Calculated properties

rhombohedral IrCo<sub>2</sub>NiGa<sub>4</sub> (R-3m), (11-20) facet, 10.3 Å thick layer
functional: DFT-r2SCAN
magnetic moment: 0.31 μ_B/atom

tetragonal ZrFe<sub>4</sub>Si<sub>2</sub> (P4<sub>2</sub>/mnm)
functional: DFT-r2SCAN
magnetic moment: 1.31 μ_B/atom

orthorhombic Eu<sub>2</sub>Zn<sub>4</sub>SiGe<sub>3</sub> (Amm2)
functional: DFT-PBEsol
magnetic moment: 1.38 μ_B/atom

tetragonal Fe<sub>8</sub>Zn (I4/mmm), (110) facet, 11.9 Å thick layer
functional: DFT-r2SCAN
magnetic moment: 2.42 μ_B/atom

rhombohedral CoPt<sub>2</sub>Ni<sub>2</sub> (R3m), (11-20) facet, 6.6 Å thick layer
functional: DFT-PBEsol
magnetic moment: 0.82 μ_B/atom

cubic Cr<sub>2</sub>Pt<sub>6</sub>B (Fm-3m)
functional: DFT-r2SCAN
magnetic moment: 0.82 μ_B/atom

V10Mn (C2/m), (001) surface, 4.9 Å film
functional: DFT-r2SCAN
remark: doubtful
magnetic moment: 0.66 μ_B/atom

VSe2 (Cmcm)
functional: DFT (LDA)
magnetic moment: 0.28 μ_B/atom

monoclinic Fe<sub>9</sub>Ge (C2/m), (010) facet, 7.9 Å thick layer
functional: DFT-PBEsol
magnetic moment: 2.09 μ_B/atom

rhombohedral CoCuAl<sub>5</sub> (R3m), (11-20) facet, 7.0 Å thick layer
functional: optPBE-vdW
magnetic moment: 0.15 μ_B/atom

tetragonal Hf<sub>3</sub>Mn<sub>2</sub>Pd (P4/mmm), (110) facet, 9.0 Å thick layer
functional: DFT-r2SCAN
magnetic moment: 0.84 μ_B/atom

monoclinic SrCuMnSe<sub>3</sub> (P2<sub>1</sub>/m), (010) facet, 5.9 Å thick layer
functional: DFT-HSE06
magnetic moment: 0.67 μ_B/atom

monoclinic Fe<sub>4</sub>Pt<sub>2</sub>Pd<sub>3</sub> (C2/m), (100) facet, 8.0 Å thick layer
functional: DFT-HSE06
magnetic moment: 1.70 μ_B/atom

orthorhombic Fe<sub>5</sub>Ir<sub>7</sub> (Cmmm)
functional: DFT-PBEsol
remark: not the ground state
magnetic moment: 0.70 μ_B/atom

trigonal Ba<sub>2</sub>SrFe<sub>3</sub>O<sub>9</sub> (P-3m1)
functional: DFT-HSE06
magnetic moment: 0.80 μ_B/atom

Ru<sub>2</sub>Co<sub>3</sub>, (100) thin film, approximately 11 Å thick, {211} in cubic notation, with silver replacing the outermost ruthenium
functional: HISS
magnetic moment: 1.60 μ_B/atom